At the r2SCAN meta-GGA level, Zn3Ir2Sr in P6/mmm shows a mean Bader basin volume (Sr) of 17.4 Å³, a mean Bader basin volume (Ir) of 22.9 Å³ and a mean Bader basin volume (Zn) of 14.6 Å³.
According to r2SCAN meta-GGA, Ga3InAg3 in P6_3/mmc has a width of hyperbolic range of 0.00 eV and a mean interband ε2 from 800 to 2500 nm of 69.
At the HSE06 hybrid DFT level, NiBiIO6 in P-31c shows a theoretical band gap of 2.99 eV.
According to r2SCAN meta-GGA, the 99Ru Mössbauer spectrum of ZrRuPdIn in F-43m has an isomer shift against Ru metal (Ru) of -0.36 mm/s and a quadrupole coupling (Ru) of 0.00 mm/s.
According to r2SCAN meta-GGA, SrTlF5 in C2/c has a volume of 13.4 Å³/atom.
According to r2SCAN+U, U5Na7Si4O24 in P-1 has a mean Bader basin volume (Na) of 9.2 Å³, a mean Bader basin volume (U) of 15.4 Å³, a mean Bader basin volume (Si) of 2.8 Å³ and a mean Bader basin volume (O) of 16.8 Å³.
According to r2SCAN meta-GGA, GaPtCuO4 in Imma has an electron effective mass of 0.66 m_e.
At the r2SCAN meta-GGA level, YRh2Zn4 in P42/mnm shows a resistivity times mean free path along worst axis of 18.0 ×10⁻¹⁶ Ω m².
According to r2SCAN meta-GGA, Pt2ThSi2 in P4/nmm has an interband ε2 (3 eV) of 15 and an interband ε2 (5 eV) of 10.
At the r2SCAN meta-GGA level, Y4CoSn8 in Pmm2 shows a log moment slope with log volume of 6.47 and a hydrostatic bulk modulus of 64.5 GPa.
According to HSE06 hybrid DFT, AcCeNa2Te4 in P2/m has a theoretical least direct gap of 2.17 eV.
At the r2SCAN meta-GGA level, GaAuNi4 in C2/m shows a sizes of spin moments (with spin-orbit coupling, Ni) of 0.37 μB and a net spin moment (with spin-orbit coupling) of 1.36 μB per formula unit.
According to r2SCAN meta-GGA, Ga2Pt3La2 in Cmcm has a formation energy of -1.14 eV/atom.
According to HSE06 hybrid DFT, Ba6Te3Se2S in C2/m has a theoretical least direct gap of 2.48 eV, a theoretical band gap with spin-orbit coupling of 2.11 eV and a theoretical least direct gap with spin-orbit coupling of 2.30 eV.
At the r2SCAN meta-GGA level, Rh2Pt9Ag in P4/mmm shows a states at Fermi level with spin-orbit coupling of 1.43 per eV per atom.
At the r2SCAN shifted to the HSE06 gap level, La2HfN2S2 in I4/mmm shows a refractive index at long wavelengths of 2.73, an electronic permittivity of 7.43, a refractive index at 589 nm of 2.94, a birefringence at long wavelengths of 0.015, a birefringence at 589 nm of 0.064 and an onset of direct absorption at 1 per μm of 1.87 eV.